First-principles data

formula  symmetry  case  theory  remark  result
the reaction CCC* → C2* + C* on Rh(111)  -  -  r2SCAN+rVV10//rev-vdW-DF2  the same calculation in rev-vdW-DF2 missed its lab check; the barrier may be too low, as DFT didn't follow the whole path; the slab's lower magnetic state isn't used  forward barrier Ea,fwd, referenced to the adsorbed reactant 1.15 eV
iron atom replacing molybdenum in a free-standing 2H-MoS2 monolayer  -  -  dielectric-dependent range-separated hybrid r2SCAN  a charge is only barely stable  stable charge state at midgap Fermi level 0.00 e; highest accessible stable charge state q 1 e; minimum stable defect charge q_min -2 e
BaNiSn3  No. 107  r2SCAN-relaxed structure  r2SCAN  -  ρ₀λ product along a (constant mean free path approximation) 17.7 ×10⁻¹⁶ Ω m²; resistivity–mean free path product for transport along c, constant-λ approximation 25.7 ×10⁻¹⁶ Ω m²; resistivity times electron mean free path (same λ for all states, from the directional mean of the conductivity) 19.7 ×10⁻¹⁶ Ω m²
α-cristobalite SiO2(101) with 4.9 single silanols per nm²  -  band of the symmetric C-H stretch of CH3 bonded to C (6 modes per cell) at the reacting site after the step O-H* + Mo(NtBu)2(NMe2)2 → O-Mo(NtBu)2(NMe2)* + HNMe2, 1.6 nm² cell  rev-vdW-DF2  not checked against measurements; the product may have lower forms  IR intensity per cell from the dynamic dipole normal to the surface 14 km/mol
self-supporting (112)-cut sheet of tetragonal anatase (I41/amd) TiO2 made up of 6 layers of cations  -  adsorbate density 2 H2O/29 Å² on each face  one-shot HSE06 on r2SCAN+rVV10 orbitals and geometries  this method missed its lab check; sensitive to the arrangement of H; the k-mesh can miss a band edge  ionisation energy from the bulk band edge (mean of both faces) 7.29 eV
lutetium-doped wurtzite GaN (8.33% of cation sites)  -  (0001) film, equibiaxial strain -3%, one SQS realization (Ga44Lu4N48), single polarization domain  r2SCAN+rVV10  not checked against measurements  e33 0.50 C/m²; e31 -0.68 C/m²; e15 -0.48 C/m²; effective e31 of a clamped film -0.83 C/m²
amorphous Al2O3 with 7.2 F per nm²  -  N atom (bonded to 2 C and Si, and to Al of the surface) of intact adsorbed SiMe3(NMe2), coverage 0.90 per nm²  HSE06 ΔSCF on r2SCAN+rVV10 geometries  its lab check passed, but had no case like this; one small patch, and a learned potential made the glass; the surface is metastable, as it has a lower form; a bond of the surface opens  N 1s core-electron binding energy (CEBE) from the adsorbate-free substrate's vacuum level on a scale anchored to one measured line 406.25 eV
amorphous InGaZnO4 with a low mass density of 4.75 g cm⁻³  -  O atom (bonded to 2 In and 1 Ga; 3.90 Å from the defect) at an O vacancy (charge +2; the missing O was bonded to 2 In and 1 Zn; nearest metals In at 2.2 Å, Zn at 2.3 Å, In at 2.4 Å, Ga at 3.2 Å and In at 3.5 Å)  LAK on r2SCAN geometries  such values missed their lab check; a learned potential made the glass; includes a lasting rearrangement of the glass  ¹⁷O C_Q 4.59 MHz